Computed values

With r2SCAN+rVV10, we obtain for C25H28O4 [P1] an average partial charge on carbon by Bader partitioning of 0.15 e, an average partial charge on hydrogen by Bader partitioning of 0.03 e and an average partial charge on oxygen by Bader partitioning of -1.17 e. With r2SCAN, we obtain for orthorhombic YSc3Au2 [Pmc2_1] an average partial charge on yttrium by Bader partitioning of 1.55 e, an average partial charge on scandium by Bader partitioning of 1.47 e and an average partial charge on gold by Bader partitioning of -2.99 e. Calculations on triclinic CsI7Br12 [P-1] with r2SCAN+rVV10 yield an average partial charge on cesium by Bader partitioning of 0.87 e, an average partial charge on iodine by Bader partitioning of 0.39 e and an average partial charge on bromine by Bader partitioning of -0.30 e. With r2SCAN, we obtain for CuPu3S6 [Cmc21] an average partial charge on copper by Bader partitioning of 0.58 e, an average partial charge on plutonium by Bader partitioning of 1.93 e and an average partial charge on sulfur by Bader partitioning of -1.06 e. With r2SCAN, we obtain for monoclinic La2In2Ga [C2/m] an average partial charge on lanthanum by Bader partitioning of 1.37 e, an average partial charge on indium by Bader partitioning of -0.94 e and an average partial charge on gallium by Bader partitioning of -0.86 e. Calculations on triclinic AgP15 [P-1] with r2SCAN+rVV10 yield an average partial charge on silver by Bader partitioning of 0.26 e and an average partial charge on phosphorus by Bader partitioning of -0.02 e. With r2SCAN, we obtain for SrMgSn3 [I-4m2] an average partial charge on strontium by Bader partitioning of 1.41 e, an average partial charge on magnesium by Bader partitioning of 1.50 e and an average partial charge on tin by Bader partitioning of -0.97 e. With r2SCAN, we obtain for orthorhombic La2Ni3Si [Fmmm] an average partial charge on lanthanum by Bader partitioning of 1.45 e, an average partial charge on nickel by Bader partitioning of -0.78 e and an average partial charge on silicon by Bader partitioning of -0.57 e. With r2SCAN, we obtain for rhombohedral K4ZnU3N8 [R-3m] an average partial charge on potassium by Bader partitioning of 0.78 e, an average partial charge on zinc by Bader partitioning of 1.13 e, an average partial charge on uranium by Bader partitioning of 2.49 e and an average partial charge on nitrogen by Bader partitioning of -1.47 e. With r2SCAN+U, we obtain for triclinic Fe2Mo3O12 (iron(III) molybdate) [P-1] an average partial charge on iron by Bader partitioning of 2.02 e, an average partial charge on molybdenum by Bader partitioning of 2.81 e and an average partial charge on oxygen by Bader partitioning of -1.04 e. With r2SCAN, we obtain for tetragonal Ni2PtZn [P4/mmm] an average partial charge on nickel by Bader partitioning of 0.13 e, an average partial charge on platinum by Bader partitioning of -0.80 e and an average partial charge on zinc by Bader partitioning of 0.54 e. With r2SCAN+rVV10, we obtain for orthorhombic Fr2Rh3Se4 [Fmmm] an average partial charge on francium by Bader partitioning of 0.79 e, an average partial charge on rhodium by Bader partitioning of 0.15 e and an average partial charge on selenium by Bader partitioning of -0.51 e. With r2SCAN+rVV10, we obtain for K2Mg2Se2S [C2/m] an average partial charge on potassium by Bader partitioning of 0.82 e, an average partial charge on magnesium by Bader partitioning of 1.65 e, an average partial charge on selenium by Bader partitioning of -1.65 e and an average partial charge on sulfur by Bader partitioning of -1.63 e. With r2SCAN, we obtain for cubic Rb2NaMgF6 [Fm-3m] an average partial charge on rubidium by Bader partitioning of 0.91 e, an average partial charge on sodium by Bader partitioning of 0.90 e, an average partial charge on magnesium by Bader partitioning of 1.79 e and an average partial charge on fluorine by Bader partitioning of -0.75 e. With r2SCAN, we obtain for K4NaHg3F12 [Im-3m] an average partial charge on potassium by Bader partitioning of 0.92 e, an average partial charge on sodium by Bader partitioning of 0.90 e, an average partial charge on mercury by Bader partitioning of 1.40 e and an average partial charge on fluorine by Bader partitioning of -0.73 e. Calculations on monoclinic NbCo2B2 [P2_1/m] with r2SCAN yield an average partial charge on niobium by Bader partitioning of 1.53 e, an average partial charge on cobalt by Bader partitioning of -0.27 e and an average partial charge on boron by Bader partitioning of -0.49 e. Calculations on monoclinic K9InSe7 [P2_1/c] with r2SCAN+rVV10 yield an average partial charge on potassium by Bader partitioning of 0.79 e, an average partial charge on indium by Bader partitioning of 1.06 e and an average partial charge on selenium by Bader partitioning of -1.17 e. With r2SCAN, we obtain for monoclinic Y2Au3Si2 [C2/m] an average partial charge on yttrium by Bader partitioning of 1.72 e, an average partial charge on gold by Bader partitioning of -0.99 e and an average partial charge on silicon by Bader partitioning of -0.24 e. With r2SCAN, we obtain for trigonal CaHf(PO4)2 [P-3m1] an average partial charge on calcium by Bader partitioning of 1.70 e, an average partial charge on hafnium by Bader partitioning of 2.84 e, an average partial charge on phosphorus by Bader partitioning of 3.90 e and an average partial charge on oxygen by Bader partitioning of -1.54 e. Calculations on monoclinic La5YN5 [C2/m] with r2SCAN yield an average partial charge on lanthanum by Bader partitioning of 1.47 e, an average partial charge on yttrium by Bader partitioning of 1.93 e and an average partial charge on nitrogen by Bader partitioning of -1.86 e. With r2SCAN, we obtain for monoclinic LiNb3O8 (lithium triniobate) [Cm] an average partial charge on lithium by Bader partitioning of 0.91 e, an average partial charge on niobium by Bader partitioning of 2.86 e and an average partial charge on oxygen by Bader partitioning of -1.19 e. With r2SCAN, we obtain for monoclinic La2NiPt6Ge [C2/m] an average partial charge on lanthanum by Bader partitioning of 1.77 e, an average partial charge on nickel by Bader partitioning of 0.14 e, an average partial charge on platinum by Bader partitioning of -0.71 e and an average partial charge on germanium by Bader partitioning of 0.57 e. With r2SCAN, we obtain for orthorhombic La3Mg4Ir4 [Immm] an average partial charge on lanthanum by Bader partitioning of 1.42 e, an average partial charge on magnesium by Bader partitioning of 1.49 e and an average partial charge on iridium by Bader partitioning of -2.56 e. Calculations on monoclinic Rb6AlAs3 [P2_1/m] with r2SCAN+rVV10 yield an average partial charge on rubidium by Bader partitioning of 0.71 e, an average partial charge on aluminum by Bader partitioning of 1.73 e and an average partial charge on arsenic by Bader partitioning of -1.99 e.